First-principles data

melt-quenched amorphous InGaZnO4 (quench rate 270 K/ps), Zn atom (bonded to 3 O; 3.05 Å from the defect) at an O vacancy holding two H (charge +2; as one H on metal and a hydroxyl; the missing O was bonded to 1 In, 1 Ga and 2 Zn; nearest metals Ga at 1.8 Å, Zn at 2.1 Å, In at 2.3 Å, Zn at 2.5 Å and Zn at 3.3 Å)
functional: r²SCAN
remark: such values missed their lab check; a learned potential made the glass
⁶⁷Zn quadrupolar coupling constant C_Q: 47.8 MHz
EFG asymmetry parameter η: 0.49